[RPBE on rescaled rev-vdW-DF2 geometries] P in place of one Al atom 2.2 Å below the Al/Ir-terminated IrAl(110) surface (remark: the same calculation in rev-vdW-DF2 missed its lab check on pure metals): formation energy of substitutional P at the Al site relative to PH₃(g) − 3/2 H₂(g) and Al(s) = 2.12 eV, seg. energy (ref. like site at depth 4.4 Å, negative favors this site) = -0.75 eV
[PBEsol (partly with r²SCAN force constants) + T-matrix and Boltzmann transport] 3C-SiC [F-43m], Ga on C's site, charge -1, no free-carrier scattering, 1e20 defects/cm³ (remark: the same calculation in r2SCAN missed its lab check on dopants that give free carriers; the defect's scattering is probably a little low): average phonon-defect scattering rate at 2 THz due to force-constant changes only = 0.17 ns⁻¹, average phonon-defect scattering rate at 3 THz due to force-constant changes only = 0.96 ns⁻¹, average phonon-defect scattering rate at 4 THz due to force-constant changes only = 3.8 ns⁻¹, average phonon-defect scattering rate at 6 THz due to force-constant changes only = 52 ns⁻¹, average phonon-defect scattering rate at 8 THz due to force-constant changes only = 180 ns⁻¹, average phonon-defect scattering rate at 12 THz due to force-constant changes only = 100 ns⁻¹
[harmonic transition-state theory on optB88-vdW//rev-vdW-DF2] the reaction cyclo[C(CH2CH3)(O)CHCHCHCH]* → (EtCp)* + O* on Ru(10-15) (remark: the same calculation in rev-vdW-DF2 missed its lab check on barriers): log10 of the forward rate coefficient in s⁻¹ at 200 °C = 11.7, log10 of the forward rate coefficient in s⁻¹ at 300 °C = 11.9, log10 of the forward rate coefficient in s⁻¹ at 400 °C = 12.1, log10 of the reverse rate constant in s⁻¹ at 300 °C, per site at unit coverages = -1.2
[detailed balance with unit sticking on rev-vdW-DF2] TaBr3 adsorbed on Si-terminated TaSi2(10-12) (remark: this method missed its lab check on binding energies; the surface itself rearranges): log10 of the thermal desorption rate constant k_des in s⁻¹ at 200 °C = -29.7, log10 of the thermal desorption rate constant k_des in s⁻¹ at 300 °C = -21.2, log10 of the thermal desorption rate constant k_des in s⁻¹ at 400 °C = -15.3
[ωB97M-V//PBE0-D3(BJ)] the gas-phase reaction Ga(iPr)3 + NH3 → Ga(iPr)2(NH2) + C3H8 (remark: not checked against measurements): reaction enthalpy change, ΔH_rxn (298 K) = -74.4 kJ/mol, Gibbs free energy change of the reaction at 298 K and 1 bar = -83 kJ/mol, Gibbs free energy change of the reaction at 500 K and 1 bar = -91 kJ/mol, Gibbs free energy change of the reaction at 700 K and 1 bar = -99 kJ/mol
[TASK] interstitial H near the interface of amorphous SiO2 on amorphous InGaZnO4 (model 2), 0.4 Å into the amorphous SiO2 from interface 2, bonded to 1 O at charge +1, bonded to 1 Zn at charge -1 (remark: one site in one model; a metastable level in HSE06; the H stays a proton, with its electrons on the stack's own atoms; its depth differs with its charge; the same calculation in HSE06 missed its lab check): 0/-1 trap level above the valence band edge of amorphous InGaZnO₄ = 1.17 eV
[harmonic transition-state theory on r²SCAN+rVV10//rev-vdW-DF2] CH₃OH(ads) → CH₃(ads) + OH(ads) on γ-TiAl(110) with Al termination (remark: the same calculation in rev-vdW-DF2 missed its lab check on barriers; the energy of spin polarization is rev-vdW-DF2's; the program warned about an electronic state; the slab's lower magnetic state isn't used): log10 of the forward rate coefficient in s⁻¹ at 200 °C = 1.5, log10 of the forward rate coefficient in s⁻¹ at 300 °C = 3.6, log10 of the forward rate coefficient in s⁻¹ at 400 °C = 5.2, log10 of the reverse rate constant in s⁻¹ at 300 °C, per site at unit coverages = -7.6, reactive sticking coefficient at 300 °C (log10) = -5.7
[ωB97M-V//ωB97X-D3(BJ)] breakup of the free negative ion MoO₂ClI⁻ into MoOClI⁻ and O fragments (remark: not checked against measurements; unsure, as CCSD(T) disagrees): E_diss at 0 K = 6.30 eV
[r²SCAN+rVV10//rev-vdW-DF2] the reaction CNH* → NH* + C* on Co/Si-terminated CoSi(100) (remark: not checked against measurements; the surface itself rearranges; the slab's lower magnetic state isn't used): ΔE of reaction with adsorbates at infinite separation = 0.79 eV
[LAK on r²SCAN geometries] amorphous InGaZnO4 of low density (4.75 g/cm³), Zn atom (bonded to 3 O; 2.56 Å from the defect) at an O vacancy (charge +2; the missing O was bonded to 2 In and 1 Zn; nearest metals In at 2.5 Å, Zn at 2.6 Å, In at 2.7 Å, Ga at 3.3 Å and Ga at 3.6 Å) (remark: such values missed their lab check; a learned potential made the glass; the structure isn't a minimum in HSE06; includes a lasting rearrangement of the glass): C_Q(⁶⁷Zn) = -51.6 MHz
[ωB97X-D3(BJ)] gaseous RuH2(PF3)4, name: dihydridotetrakis(trifluorophosphine)ruthenium: min ∠P-Ru-P = 96 degrees, largest ∠P–Ru–P = 153 degrees
[r²SCAN] BN (boron nitride) [F-43m, #216], glide on (111) with slip vector 1/2[1-10], in the shuffle set, with 2×10²⁰ free holes per cm³ (remark: not checked against measurements): unstable stacking energy, atoms relaxed only perpendicular to the fault plane = 7461 mJ/m², fraction of the full slip at which the generalized stacking fault energy peaks, relaxed only along the normal = 0.5, τ_max (relaxed only along the normal) = 95.29 GPa
[RPBE-D3//r²SCAN+rVV10] AlMe3 adsorbed on bare AlN(10-10), coverage 1.08 per nm², reacted: split into AlC2H6 (on Al and N) and CH3 (on Al), 1 Al-C bond opened (remark: not checked against measurements; counts from the monomer, though the vapour can be largely dimers; other products may be lower): adsorption energy with surface reaction, referenced to the gas-phase molecule (exothermic negative) = -3.20 eV
[r²SCAN] amorphous In-Ga oxide (In:Ga = 1:5), Ga atom (bonded to 4 O; 3.02 Å from the defect) at interstitial H (charge +1; as a hydroxyl; nearest metals In at 2.4 Å, Ga at 2.5 Å, In at 2.6 Å, Ga at 3.0 Å and Ga at 3.4 Å) (remark: such values missed their lab check; a learned potential made the glass): quadrupole interaction constant C_Q of the ⁷¹Ga nucleus = 23.0 MHz, η (EFG) = 0.57
[r²SCAN] polar orthorhombic (Pca21) Hf0.5Zr0.5O2 with Dy on 12.5% of the cation sites and compensating vacancies on 3.12% of the O sites, stress-free, one quasi-random Hf14Zr14Dy4O62 cell, single domain, axis 1 the long one and 3 along the polarization as counted from fluorite (remark: not checked against measurements): C11 = 320 GPa, C22 = 376 GPa, C33 = 380 GPa, C23 = 130 GPa, C13 = 108 GPa, C12 = 137 GPa
[PBEsol + a Boltzmann size-effect model] γ′-AlCu₃, averaged over orientations, single crystal with fully diffuse surfaces, with the a axis shorter than b (remark: not checked against measurements; its bulk resistivity comes from a calculation that missed its lab check): 295 K resistivity of a square nanowire, 5 nm × 5 nm cross-section = 19.7 uOhm cm, 295 K resistivity of a square nanowire, 10 nm × 10 nm cross-section = 12.3 uOhm cm, 295 K resistivity of a square nanowire, 20 nm × 20 nm cross-section = 8.39 uOhm cm, 295 K resistivity of a square nanowire, 50 nm × 50 nm cross-section = 6.03 uOhm cm
[r²SCAN on r²SCAN+rVV10 geometries] pristine NiAl (110) facet, surface Al atom (bonded to 6 Ni and 4 Al, and to Cl of the adsorbate; 0.1 Å below the adsorbate-free surface's top heavy atom; one of 3 alike) beside reacted WCl6 (split into Cl4W (on Al and Ni) and 2 × Cl (on Al and Ni)), coverage 1.08 per nm² (remark: other products may be lower): Al Bader charge (ground state) = 1.78 e, Bader charge of Al with the core hole (hole charge included) = 0.32 e, highest minus lowest initial-state Al 2p3/2 core-level shift (CLS) among like atoms = 0.23 eV
[PBEsol on rescaled r²SCAN geometries] Ag (silver) [Fm-3m, #225], vacancy-trapped fluorine, F next to 12 Ag, including the vacancy's formation, F taken from HF with release of H2 (remark: not checked against measurements): energy of solution ΔE_sol (ZPE not included) = 1.52 eV
[harmonic transition-state theory on r²SCAN+rVV10//rev-vdW-DF2] the reaction SiI* → I* + Si* on Mo(110) (remark: the same calculation in rev-vdW-DF2 missed its lab check on barriers; the saddle is mainly another motion than the bond's breaking): log10 of the forward rate coefficient in s⁻¹ at 200 °C = 10.6, log10 of the forward rate coefficient in s⁻¹ at 300 °C = 10.9, log10 of the forward rate coefficient in s⁻¹ at 400 °C = 11.1, log10 of the reverse rate constant in s⁻¹ at 300 °C, per site at unit coverages = -1.0
[r²SCAN+rVV10] amorphous HfO2 with 6.7 OH per nm², reaction [C6H5N]H* + HfCp2Me2 → [C6H5N]Hf(C5H5)2Me* + CH4 (HfCp2Me2 = bis(cyclopentadienyl)dimethylhafnium) at a full inhibitor layer of aniline (bound by aniline + OH* → C6H6N* + H2O; 4.2 per nm²), less one molecule per cell,, 1.19 nm² cell (remark: not checked against measurements; one patch of a glass that a learned potential made): ETS relative to the separated reactants = 0.98 eV, ETS − EIS, with the adsorbed state as initial state (IS) = 1.77 eV, final-state energy with products adsorbed, relative to reactants at infinite separation = 0.03 eV, net reaction energy with reactants and products at infinite separation = -0.71 eV
[rev-vdW-DF2 on r²SCAN+rVV10 geometries] one Br atom on free-standing monolayer h-BN with a single N vacancy, the relaxed defect's two sides differ, and one is called the upper (remark: r2SCAN+rVV10 missed the one such barrier measured; the atom probably desorbs more easily than it passes; assumes that the spin changes freely; partly strain, at r2SCAN+rVV10's lattice constant): barrier to pass through the sheet from where it lands (from above) = 6.65 eV, barrier to pass through the sheet from where it lands (from below) = 6.65 eV
[r²SCAN ΔSCF on r²SCAN+rVV10 geometries] hydroxylated α-Al₂O₃(0001) slab carrying 15.3 bridging OH groups per square nanometer of surface, N atom (in C6H17HfN2O; bonded to 2 C and Hf; one of 2 alike) of the adsorbed product of the step O-Hf(NEtMe)3* + H2O → O-Hf(NEtMe)2(OH)* + HNEtMe (earlier: Hf(NEtMe)4 binds at O-H and loses NEtMe as HNEtMe), coverage 0.73 per nm² (remark: not checked against measurements; the product may have lower forms): N 1s core-level shift relative to N bonded to 2 C and one Hf in gas-phase Hf(NEtMe)4 = -1.35 eV, nitrogen 1s chemical shift (initial-state part only) vs. N bonded to 2 C and Hf in gas-phase tetrakis(ethylmethylamino)hafnium = -0.77 eV, N 1s core-level shift (final-state part only) vs. N bonded to 2 C and Hf in gas-phase tetrakis(ethylmethylamino)hafnium = -0.58 eV
[r²SCAN+rVV10] antipolar orthorhombic (Pbca) HfO2 with Ce on 12.5% of the cation sites, with the dopants clustered on neighbouring sites, stress-free, Hf28Ce4O64 cell (remark: not checked against measurements): ΔE vs. Pca2_1 = -14.0 meV per formula unit
[GGA-PBEsol] polar orthorhombic ZrO₂ whose cation sites are 6.25% Al and 6.25% Ga, with 3.12% of the O sites vacant to compensate, stress-free, one quasi-random Zr28Al2Ga2O62 cell, single domain, axis 1 the long one and 3 along the polarization as counted from fluorite (remark: not checked against measurements; the polar phase is strongly distorted): piezoelectric coefficient e33 = -1.26 C/m2, piezoelectric coefficient e31 = -0.50 C/m2, piezoelectric coefficient e32 = -1.43 C/m2, piezoelectric coefficient e15 = -0.09 C/m2, piezoelectric coefficient e24 = 0.92 C/m2